We ran r²SCAN on Pt substituting for Fe in hcp Fe in P63/mmc (1 in 36) and found that its lattice constant a is 2.534 Å, its lattice constant c is 4.403 Å and its change in volume per atom is 24.14 %. When Pb substituting for Ga in In3Ga2AlSb6 in P2 (1 in 4) is calculated with r²SCAN, the lattice constant a is 6.425 Å, the lattice constant b is 6.427 Å, the lattice constant c is 10.13 Å, the mean distance from the doped site to its 4 nearest neighbours is 2.970 Å and the change in volume per atom is 3.451 %. We ran HSE on Cs$_3$As$_2$Cl$_9$ in P-3m1 and found that its lattice constant a is 7.585 Å and its lattice constant c is 9.117 Å. We ran r²SCAN on SnGeO$_4$ in Cmmm and found that its lattice constant a is 6.428 Å, its lattice constant b is 6.544 Å and its lattice constant c is 3.043 Å. We ran GGA-PBEsol on In$_8$Au$_3$Ag in P422 (remark: doubtful: the k-mesh, or the interpolation on it, may be too coarse) and found that its lattice constant a is 6.752 Å and its lattice constant c is 5.705 Å. We ran r²SCAN on Pd$_6$Se$_7$Cl in Pm (dopants on mutually distant sites) and found that its lattice constant a is 7.508 Å, its lattice constant b is 7.394 Å, its lattice constant c is 10.59 Å and its shortest distance between the two Cl atoms is 6.462 Å. We ran r²SCAN on substitutional Se on the S site (next to 1 Cu and 2 Pt) in BiPtCuS$_3$ in P2$_1$2$_1$2$_1$ (site fraction 1/24) and found that its lattice constant a is 4.958 Å, its lattice constant b is 7.761 Å, its lattice constant c is 12.68 Å, its mean distance from the doped site to its 3 nearest neighbours is 2.438 Å and its change in volume per atom is 0.507 %. When MoSnS$_3$Se in C2/m is calculated with r2SCAN+rVV10, the lattice constant a is 24.82 Å, the lattice constant b is 3.404 Å, the lattice constant c is 6.257 Å, the density is 5.042 g/cm³, the mean distance to the nearest neighbour is 2.465 Å and the β of the conventional cell is 103.7 °. We ran r²SCAN on Al substituting for Hg (site 2 of 2) in Cd3Hg2ZnSe6 in Pm (1 in 4) and found that its lattice constant a is 7.402 Å, its lattice constant b is 4.293 Å, its lattice constant c is 10.49 Å, its mean distance from the doped site to its 4 nearest neighbours is 2.438 Å and its change in volume per atom is -0.642 %. We ran r²SCAN on substitutional La on the Sr site in strontium metasilicate in Pm-3m (site fraction 1/8) and found that its lattice constant a is 3.694 Å, its mean distance from the doped site to its 12 nearest neighbours is 2.594 Å and its change in volume per atom is 2.970 %. We ran r²SCAN on substitutional Fe on the Bi site in anti-ThCr2Si2-type BiLa$_2$O$_2$ (x_Fe = 20%) and found that its lattice constant a is 4.093 Å, its lattice constant c is 13.96 Å, its mean distance from the doped site to its 20 nearest neighbours is 3.878 Å and its change in volume per atom is -1.250 %. We ran r²SCAN on AlCuPt$_2$ in Pmmm and found that its lattice constant a is 2.839 Å, its lattice constant b is 3.433 Å, its lattice constant c is 5.642 Å, its density is 14.51 g/cm³, its mean distance to the nearest neighbour is 2.635 Å and its mean distance from Pt to its 12 nearest neighbours is 2.701 Å. We ran r²SCAN on substitutional Be on the Si site (site 2 of 2) in iron disilicide in Cmce (site fraction 1/16) and found that its lattice constant a is 9.767 Å, its lattice constant b is 7.714 Å, its lattice constant c is 7.752 Å, its mean distance from the doped site to its 9 nearest neighbours is 2.411 Å and its change in volume per atom is -0.411 %. We ran r²SCAN on Al$_3$GaInN$_5$ in Cm and found that its lattice constant a is 10.59 Å, its lattice constant b is 3.187 Å and its lattice constant c is 7.841 Å. We ran r²SCAN on substitutional Pd on the Mn site in L21 GaMnCo$_2$ (site fraction 1/8) and found that its lattice constant a is 5.703 Å, its mean distance from the doped site to its 8 nearest neighbours is 2.493 Å and its change in volume per atom is 1.328 %. When Al$_2$Ga$_4$P$_3$Sb$_3$ in P3m1 is calculated with r²SCAN, the lattice constant a is 4.104 Å and the lattice constant c is 20.20 Å.